PET-OMat-S+D3(BJ) (machine-learned potential) gives the point defect V_Au^{0} in LaAuBi [P6_3/mmc] (36-atom supercell, elemental reference states) a formation energy of 0.83 eV.

TM predicts that the point defect V_In^{0} in Ti2InS [R3m] (28-atom supercell) has a density of states within about 0.4 eV of the Fermi level of 0.809 states/eV per atom.

GGA-PBEsol predicts that rutile TiO2 [P42/mnm] has a bulk modulus of 228 GPa. When TiO2 (P42/mnm) is measured, the bulk modulus is 210 GPa (rutile).

v2-sregTM gives the (110) surface of Zr5Mo [P4/mmm] (9.3 Å film) a work function of 4.10 eV.

SCAN+rVV10 predicts that the point defect Zn_Cu in Cu2GeS3 [Imm2] (substitution level 1/10) has a density of states within about 0.4 eV of the Fermi level of 0.127 states/eV per atom.

r2SCAN+rVV10 gives the point defect V_Pt^{0} in CoPtNiSi3 [R3m] (24-atom supercell, elemental reference states) (remark: doubtful: it includes the strain energy of another functional's geometry) a formation energy of 2.01 eV.

GGA-PBEsol predicts that ordered MgTe0.25S0.75 [Cm] has a volume of 24.9 Å³ per atom.

GGA-PBEsol predicts that MnPd2Ga [P4/mmm] has a density of states within about 0.4 eV of the Fermi level of 0.514 states/eV per atom, a spin polarisation near the Fermi level of -59.71 % and a largest spin moment on one atom of 3.849 μB.

PET-OMat-S (machine-learned potential) gives Ge substituting for N (site 2 of 2) in orthorhombic ZnSiN2 [Pna21] (1 in 16) a substitution energy of 5.87 eV.

r2SCANh predicts that GdTaO4 [P2/c] has a calculated widest gap near the Fermi level of 5.426 eV, a calculated gap between filled and empty levels of 5.426 eV and a largest spin moment on one atom of 6.941 μB.

GGA-PBEsol predicts that the (010) face of Ba4TeI4 [C2/m] (slab thickness = 4.9 Å) has a surface energy of 0.32 J/m².

LDA predicts that the point defect Ta_Ca in Ca3AlO [Pm-3m] (substitution level 1/24) (remark: doubtful: it includes the strain energy of another functional's geometry) has a substitution energy of 2.43 eV.

HSE06+D3 gives a sheet of Hf3PtSe8 [C2/m] (1 layer) a calculated smallest direct gap of 1.315 eV.

r²SCAN predicts that the point defect V_Se^{0} (site 3 of 3) in Pb3SnSe4 [Pmn2_1] (32-atom supercell, elemental reference states) has a formation energy of 2.38 eV.

WC gives the (010) face of La2NiAu2 [C2/m] (slab thickness = 8.0 Å) (remark: doubtful: it includes the strain energy of another functional's geometry) a surface energy of 1.36 J/m².

r²SCAN predicts that Zn substituting for Ga in GaAl3P3Sb [P3m1] (1 in 4) has a lattice constant a of 3.949 Å, a lattice constant c of 13.25 Å, a mean distance from the doped site to its 4 nearest neighbours of 2.390 Å and a change in volume per atom of -0.694 %.

GGA-PBEsol predicts that the (001) face of MnAl2Ge [Cmcm] (slab thickness = 3.9 Å) has a surface energy of 1.80 J/m².

r2SCAN+rVV10 predicts that the (001) face of NbRh8 [I4/mmm] (slab thickness = 3.8 Å) has a density of states within about 0.2 eV of the Fermi level of 1.877 states/eV per atom.

r²SCAN gives LaAuAl5Ga [P4mm] a density of 5.710 g/cm³, a mean distance to the nearest neighbour of 2.661 Å, a lattice constant a of 4.379 Å, a lattice constant c of 8.196 Å, a mean distance from Ga to its 5 nearest neighbours of 2.580 Å and a mean distance from Al to its 5 nearest neighbours of 2.650 Å.

r²SCAN predicts that ZrTi5Ge3 [Amm2] has a density of 5.923 g/cm³, a mean distance to the nearest neighbour of 2.626 Å, a lattice constant a of 3.559 Å, a lattice constant b of 12.16 Å, a lattice constant c of 7.107 Å and a mean distance from Zr to its 11 nearest neighbours of 2.931 Å.

r²SCAN gives Li4Tl2ICl5 [I-42m] a shear modulus (Hill average) of 8.85 GPa, a Young's modulus (Hill average) of 23.53 GPa, an energy of mixing from Li2TlI3 and Li2TlCl3 in the P-4m2 structure of 28.89 meV/atom, a Poisson's ratio (Hill average) of 0.329, a longitudinal speed of sound in a polycrystal of 2.914 km/s and a transverse speed of sound in a polycrystal of 1.471 km/s.

rev-vdW-DF2 gives the point defect Hf_Zr in ZrTi2AgN [P4/mmm] (25% Hf substitution) a density of states within about 0.4 eV of the Fermi level of 0.811 states/eV per atom.

r²SCAN predicts that the point defect Lu_Ru in B2 RuAl (substitution level 1/16) has a lattice constant a of 3.011 Å, a mean distance from the doped site to its 8 nearest neighbours of 2.787 Å and a change in volume per atom of 2.872 %.

r2SCAN+SOC gives TaNb2Ge6 [C222] a volume of 16.1 Å³ per atom.

GGA-PBEsol gives the (001) face of Ti2MoGe2Si4 [C222] (slab thickness = 6.5 Å) a density of states within about 0.2 eV of the Fermi level of 0.874 states/eV per atom.

r²SCAN predicts that the (11-20) face of LaSF [P-6m2] (slab thickness = 4.1 Å) has an electron affinity of 4.83 eV.

mBEEF predicts that the (11-20) surface of InAu2SbBi2 [R3m] (4.7 Å film) (remark: doubtful: it includes the strain energy of another functional's geometry) has a surface energy of 0.35 J/m².

GGA-PBEsol predicts that the point defect Bi_Te (next to 6 Sn) in Sn4Ge2S3Te3 [Pm] (substitution level 1/6) has a calculated gap between filled and empty levels of 0.000 eV.

MACE-MPA-0 (machine-learned potential) gives the point defect H_i^{0} in SrNbO3 [I4/mcm] (30-atom supercell, elemental reference states) a formation energy of 0.91 eV.

r²SCAN gives the point defect Mn_Ti in calcite-type TiBO3 (substitution level 1/8) a net spin moment of the cell of 11 μB and a largest spin moment on one atom of 4.388 μB.

r2SCAN+D3(BJ)-ATM gives the point defect Hf_Ta^{0} in HfTaS2Te2 [P3m1] (24-atom supercell, elemental reference states) a formation energy of -1.84 eV.

MACE-MPA-0 (machine-learned potential) predicts that μ-phase Ta6Ni7 has a formation energy of -0.26 eV per atom.